Calculated properties

N12 run on NiPtPd4Ge3 [P1], neutral Ge-site vacancy (V(Ge)) (site 1 of 3), 27-atom supercell, elemental reference states (remark: doubtful: it includes the strain energy of another functional's geometry) finished: ΔE_f = 3.03 eV
r2SCAN run on Ba3ZrTi2O9 [Amm2], neutral O vacancy (next to 2 Ti), 30-atom cell, from the pure elements finished: ΔE_f = 6.25 eV
PBEsol run on WYN3 [Pmc2_1], neutral interstitial N (N(i)), 30-atom supercell, elemental reference states finished: ΔE_f = 2.69 eV
PBEsol run on MgCdS2 [P3m1], neutral Mg vacancy (site 2 of 3), 48-atom cell, from the pure elements finished: ΔE_f = 5.89 eV
PBEsol run on Al6PAs5 [Cm], neutral Al-on-As antisite (site 2 of 3), 36-atom cell, from the pure elements finished: ΔE_f = 3.80 eV
r2SCAN run on Ga3V5 [I-4m2], neutral H interstitial (H(i)), 32-atom supercell, V-rich conditions (remark: doubtful: the cell's symmetry or starting geometry may have kept it from a lower structure) finished: ΔE_f = 0.40 eV
LDA run on Ga2ZnY [P4/mmm], neutral interstitial Y (Y(i)), 32-atom supercell, elemental reference states (remark: doubtful: it includes the strain energy of another functional's geometry) finished: ΔE_f = -1.39 eV
r2SCAN run on Au2InGa2 [P63/mmc], neutral In vacancy, 30-atom cell, from the pure elements finished: ΔE_f = 1.62 eV
PET-OMat-S (machine-learned potential) run on SnPd4Sc2Mg [R-3m], neutral Sn-site vacancy (V(Sn)), 32-atom supercell, elemental reference states finished: ΔE_f = 2.44 eV
PBEsol run on MgRh2PdB [P4/mmm], neutral Mg-on-Rh antisite, 30-atom cell, from the pure elements finished: ΔE_f = -0.38 eV
SevenNet-l3i5 (machine-learned potential) run on Zn2CdBeS4 [R3m], neutral Zn on the Be site (Zn(Be)), 32-atom supercell, elemental reference states finished: ΔE_f = 0.09 eV
LDA run on CdCa2I6 [P-31m], neutral I-site vacancy (V(I)), 27-atom supercell, elemental reference states (remark: doubtful: it includes the strain energy of another functional's geometry) finished: ΔE_f = 3.38 eV
PET-OMat-S (machine-learned potential) run on Ni3CoFe2 [Cmmm], neutral Co on the Ni site (Co(Ni)) (next to 2 Co, 6 Fe and 4 Ni), 36-atom supercell, elemental reference states finished: ΔE_f = 0.15 eV
PBEsol run on LaScNi10 [Pmmm], neutral B interstitial, 24-atom cell, from the pure elements finished: ΔE_f = 0.20 eV
HSE06 run on InIrY2 [P4/mmm], neutral Ir-site vacancy (V(Ir)), 32-atom supercell, elemental reference states (remark: doubtful: it includes the strain energy of another functional's geometry) finished: ΔE_f = 1.15 eV
r2SCAN run on Al2YbSi2 [P-3m1], neutral H interstitial (H(i)), 30-atom supercell, elemental reference states finished: ΔE_f = 0.47 eV
MACE-MPA-0 (machine-learned potential) run on K3BiAs6Se12 [P-3], neutral Se-on-As antisite, 44-atom cell, from the pure elements finished: ΔE_f = 0.87 eV
N12 run on Cr5V3 [Cmmm], neutral Cr-site vacancy (v(Cr)) (site 3 of 3), 32-atom supercell, V-rich conditions (remark: doubtful: it includes the strain energy of another functional's geometry) finished: ΔE_f = 2.97 eV
PBEsol run on IrLaSbO [P4/nmm], neutral Ir on the La site (Ir(La)), 32-atom supercell, elemental reference states finished: ΔE_f = 6.69 eV
MS1 run on GaBPSb [Cm], neutral Sb-site vacancy (V(Sb)) (site 2 of 3), 24-atom supercell, elemental reference states (remark: doubtful: it includes the strain energy of another functional's geometry) finished: ΔE_f = 1.68 eV
r²SCAN+SOC run on NbZr2Hf2S10 [P-3m1], neutral Zr-site vacancy (V(Zr)), 45-atom supercell, elemental reference states (remark: doubtful: it includes the strain energy of another functional's geometry) finished: ΔE_f = 7.55 eV
r²SCAN+rVV10 run on Ga13Mg3 [Amm2], neutral Mg-site vacancy (V(Mg)) (next to 10 Ga and 2 Mg), 32-atom supercell, Mg-rich conditions finished: ΔE_f = 0.49 eV
r²SCAN+SOC run on SrLaCuSe3 [P-1], neutral Cu vacancy, 36-atom cell, from the pure elements (remark: doubtful: it includes the strain energy of another functional's geometry) finished: ΔE_f = 0.63 eV
r²SCAN+rVV10 run on YLiCs2I6 [Fm-3m], neutral Y-site vacancy (V(Y)), 40-atom supercell, elemental reference states (remark: doubtful: it includes the strain energy of another functional's geometry) finished: ΔE_f = 9.37 eV
r2SCAN run on In3AgAu3Pd2 [P-62m], neutral Au-site vacancy (V(Au)), 27-atom supercell, elemental reference states finished: ΔE_f = 0.27 eV
r2SCAN run on SnGa2Au5La [P4/mmm], neutral Au-site vacancy (V(Au)) (8-fold site), 36-atom supercell, elemental reference states (remark: doubtful: a reported test of magnetic order or of stability may not show what is said of it) finished: ΔE_f = 0.61 eV
HSE06 run on Ti5Nb3C2N6 [Pm], neutral Nb vacancy (next to 1 C and 5 N), 32-atom cell, from the pure elements (remark: doubtful: it includes the strain energy of another functional's geometry) finished: ΔE_f = 2.36 eV
r2SCAN run on SnAlCu14 [Amm2], neutral B interstitial (B(i)), 48-atom supercell, elemental reference states finished: ΔE_f = 1.71 eV
r2SCAN run on Zn4CdMg3O8 [P3m1], neutral O-site vacancy (V(O)) (site 3 of 8), 48-atom supercell, elemental reference states finished: ΔE_f = 2.00 eV
SCAN+rVV10 run on AlGa3P3As [Pmm2], neutral Ga-site vacancy (V(Ga)) (site 2 of 3), 32-atom supercell, elemental reference states (remark: doubtful: it includes the strain energy of another functional's geometry) finished: ΔE_f = 4.59 eV
PBEsol run on In2Li2SiS6 [Cc], neutral In-site vacancy (V(In)) (site 2 of 2), 44-atom supercell, elemental reference states finished: ΔE_f = 4.04 eV
rev-vdW-DF2 run on TiNb3 [Fm-3m], neutral Nb vacancy (next to 4 Nb and 4 Ti), 32-atom cell, Ti-rich (remark: doubtful: it includes the strain energy of another functional's geometry) finished: ΔE_f = 2.40 eV